DFT results

compound; space group; system; theory; remark; result
AlB2-type TaB2; -; Nb_Ta defect, substituted fraction x = 1/8; GGA-PBEsol; -; ΔE_sub -0.28 eV
Cd7ZnSe5Te3; Pm; -; HSE; -; "theoretical widest DOS gap near the Fermi level E_F 1.301 eV; theoretical energy of the lowest unoccupied state relative to the highest occupied state 1.301 eV"
MoVSe2Te2; P3m1, No. 156; Sb_Mo defect, substituted fraction x = 1/4; HSE; -; "DOS within ~0.4 eV of E_F 0.244 states/eV per atom; spin polarisation in the vicinity of the Fermi level -15.88 %; net magnetic moment of the simulation cell (spin only) 7.014 μ_B; largest local magnetic moment (spin contribution) 1.631 μ_B"
K2NaGaI4; P2/m, No. 10; Se_I defect (next to 2 Ga, 3 K and 1 Na), x_Se = 6.25%; GGA-PBEsol; -; net magnetic moment of the simulation cell (spin only) 1 μ_B
BaAg4Sb2; P42/mnm, No. 136; (001) face, 11.2 Å thick layer; HSEsol; doubtful: it includes the strain energy of another functional's geometry; surface energy 0.66 J/m²
Al2SiSe; I-42d; As substituting for Si, 1 in 8; SevenNet-l3i5 (machine-learned potential); -; ΔE_sub -1.04 eV
Ti2Mo6CN3; C2; neutral Mo vacancy (next to 3 N), 36-atom cell, from the pure elements; HSE; doubtful: it includes the strain energy of another functional's geometry; defect formation energy 2.88 eV
ScCoIn5; P4/mmm; Ni substituting for Co, 1 in 4; r²SCAN; -; DOS within ~0.4 eV of E_F 0.393 states/eV per atom
Hf3Si; -; (111) slab, thickness of about 7 Å, with substitution of the outermost Hf by Ni; GGA-PBEsol; -; E_vac − E_F 4.70 eV
CuAl2-type FeGe2; -; In_Fe defect, substituted fraction x = 1/8; GGA-PBEsol; -; "DOS within ~0.4 eV of E_F 0.586 states/eV per atom; spin polarisation in the vicinity of the Fermi level -24.08 %; net magnetic moment of the simulation cell (spin only) 7.29 μ_B; largest local magnetic moment (spin contribution) 1.500 μ_B"
YScHf2P4; P2/m, No. 10; As_P defect (next to 3 Hf, 1 Sc and 2 Y), substituted fraction x = 1/16; PET-OMAD-S (machine-learned potential); -; ΔE_sub 0.48 eV
Ti2Ru3Ga; P-3m1, No. 164; -; r2SCAN+SOC; -; DOS within ~0.4 eV of E_F 0.545 states/eV per atom
Rb2PdH2; I4/mmm, No. 139; (110) face, 9.0 Å thick layer; rSCAN; -; IP 3.26 eV
Ti4Fe; I4/m; (100) surface, 7.1 Å film; vdW-DF-cx; -; E_vac − E_F 3.59 eV
Y2Co3Ge; P63/mmc; neutral Ge vacancy, 36-atom cell; r²SCAN; -; "DOS within ~0.4 eV of E_F 0.711 states/eV per atom; spin polarisation in the vicinity of the Fermi level -35.26 %; net magnetic moment of the simulation cell (spin only) 20.2 μ_B; largest local magnetic moment (spin contribution) 1.532 μ_B"
Ba2Pt4Cu5Au; Cmmm; -; r²SCAN; -; average distance from Cu to its 8 nearest neighbors 2.680 Å
PbBiO2Cl; Cmcm, No. 63; (110) face, 20.4 Å thick layer; HSE; -; IP 5.98 eV
Y2AuZn; Fm-3m; neutral Au-on-Zn antisite, 32-atom cell, from the pure elements; MACE-MPA-0 (machine-learned potential); -; defect formation energy -1.09 eV
NbPo2H; R3m, No. 160; -; rev-vdW-DF2; -; K_0 42 GPa
Hf2ZrNbN4; Pmm2, No. 25; v_N^× defect (site 4 of 4), 32-atom host supercell; MS1; -; DOS within ~0.4 eV of E_F 0.345 states/eV per atom
Y2Ni6B; Fm-3m, No. 225; -; r2SCAN+rVV10; -; V/N 12.9 Å³/atom
Ni2AgCuAl6; P3m1, No. 156; Al_Ni^× defect (site 1 of 2), 40-atom host supercell; WC; -; DOS within ~0.4 eV of E_F 0.253 states/eV per atom
RbSb; P212121; (001) surface, 12.7 Å film; r²SCAN; -; electron affinity 1.16 eV
Ga3NPAs; P3m1, No. 156; -; AM05; -; theoretical energy of the lowest unoccupied state relative to the highest occupied state 0.000 eV